First-principles data

At the r2SCAN on r2SCAN+rVV10 geometries level, a Cl atom (bonded to Si; Cl-Si 2.16 Å) of intact adsorbed Si2Cl6 on HfO2(001) (monoclinic, clean surface) (θ = 0.95 nm⁻²) (remark: the surface is metastable, as it has a lower form; at best metastable, as a reacted form is lower) shows a Bader charge on Cl in the ground state of -0.75 e, a QTAIM charge of Cl in the presence of the core hole, including the hole's charge of 0.00 e and a ΔN_Bader of the adsorbate (core-hole state minus ground state, overestimates charge transfer) of 0.19. According to r2SCAN on r2SCAN+rVV10 geometries, a Cl atom (in ClOS; bonded to S) of reacted SOCl2 (split into ClOS (on Si) and Cl (on Si)) on (111) face of silicon whose topmost atoms each carry a single hydrogen atom (θ = 0.87 nm⁻²) (remark: other products may be lower) has a Bader charge on Cl in the ground state of -0.26 e. At the r2SCAN level, the Cl(i) defect in C1 Ti1 (space group Fm-3m, cubic) (another low-energy configuration, substitutional Cl on the C sublattice with the ejected C left off-lattice, Cl with 6 Ti and 5 C neighbors and 0.05 Å from the closest C site of the perfect crystal) shows a Bader charge on Cl of -0.85 e and a Bader atomic volume of chlorine of 15.3 Å^3. According to r2SCAN on r2SCAN+rVV10 geometries, a Cl atom (in AlClHO; bonded to Al; accepting an H bond from O) of the adsorbed product of the step O-AlMeCl* + H2O → O-AlCl(OH)* + CH4 (earlier: AlMe2Cl monomer binds at O-H and loses Me as CH4) on hydroxyl-terminated hexagonal La2O3(0001) with a surface OH density of 10.0 nm⁻² (θ = 0.83 nm⁻²) (remark: one of several forms of this termination; the surface is metastable, as it has a lower form; the product may have lower forms) has a Bader charge on Cl in the ground state of -0.85 e. According to r2SCAN, the Si(Zr)–Cl(O) pair in m-ZrO2 (charge +1, on the O site with 3 Zr at 2.05 to 2.16 Å, atom: Cl with 1 Si at 2.32 Å, 2 Zr at 2.52 to 2.54 Å and 7 O at 2.71 to 2.96 Å, part of the defect) has a ground-state Bader charge of Cl of -0.72 e. At the r2SCAN on r2SCAN+rVV10 geometries level, a Cl atom (bonded to Mo) of intact adsorbed MoO2Cl2 on bare w-ZnO(10-10) (θ = 0.75 nm⁻²) (remark: partly dissociated, with a bond stretched by over 18%; at best metastable, as a reacted form is lower) shows a Bader charge on Cl in the ground state of -0.47 e. According to r2SCAN on r2SCAN+rVV10 geometries, a Cl atom (in Cl3Ti; bonded to Ti, and to Ir of the surface; one of 2 alike) of the adsorbed product of the step TiCl4 → TiCl3* + Cl* on clean Ir(111) (θ = 0.98 nm⁻²) (remark: the product may have lower forms) has a Bader charge on Cl in the ground state of -0.49 e, a QTAIM charge of Cl in the presence of the core hole, including the hole's charge of -0.01 e and a ΔN_Bader of the adsorbate (core-hole state minus ground state, overestimates charge transfer) of 0.66. At the r2SCAN on r2SCAN+rVV10 geometries level, a Cl atom (in Cl5Si2; bonded to Si; one of 4 alike) of the adsorbed product of the step O-H* + Si2Cl6 → O-Si(SiCl3)Cl2* + HCl (SiCl3 = trichlorosilyl) on hydroxylated β-Ga2O3(010), with 5.8 terminal OH and 5.8 bridging OH per nm² (coverage 0.73 per nm²) (remark: the product may have lower forms) shows a Bader charge on Cl in the ground state of -0.73 e, a QTAIM charge of Cl in the presence of the core hole, including the hole's charge of 0.03 e, a ΔN_Bader of the adsorbate (core-hole state minus ground state, overestimates charge transfer) of 0.12 and a spread of the Cl 2p3/2 initial-state shifts across like atoms (highest minus lowest) of 0.45 eV. According to r2SCAN on r2SCAN+rVV10 geometries, a Cl atom (in Cl4W; bonded to W, and to Cu of the surface; one of 4 alike) of the adsorbed product of the step WCl5 → WCl4* + Cl* on bare Cu(100) (coverage 0.99 per nm²) (remark: may be in another magnetic state; the product may have lower forms) has a Bader charge on Cl in the ground state of -0.56 e, a QTAIM charge of Cl in the presence of the core hole, including the hole's charge of -0.03 e and a ΔN_Bader of the adsorbate (core-hole state minus ground state, overestimates charge transfer) of 0.78. According to r2SCAN on r2SCAN+rVV10 geometries, a Cl atom (bonded to Hf, and to Ga of the surface; one of 4 alike) of intact adsorbed HfCl4 on clean GaN(10-10) (θ = 1.01 nm⁻²) has a Bader charge on Cl in the ground state of -0.65 e, a QTAIM charge of Cl in the presence of the core hole, including the hole's charge of 0.03 e, a ΔN_Bader of the adsorbate (core-hole state minus ground state, overestimates charge transfer) of 0.27 and a spread of the Cl 2p3/2 initial-state shifts across like atoms (highest minus lowest) of 0.17 eV. At the r2SCAN level, the Cl(i) defect in Si2 Ti1 (space group Cmcm, orthorhombic) (lowest-energy site, Cl coordinated by 4 Si and 3 Ti, host Si pushed off lattice sites) shows a Bader charge on Cl of -1.09 e and a Bader atomic volume of chlorine of 15.1 Å^3.